DFT results

Experiment gives SnO2 (P42/mnm) an electronic permittivity of 3.92 (rutile, low temperature). DFT (LDA) gives rutile tin dioxide an ε∞ of 4.54.
DFT-r2SCAN predicts that ilmenite NaBiO3 (R-3) has a cohesive energy per atom of 3.63 eV/atom.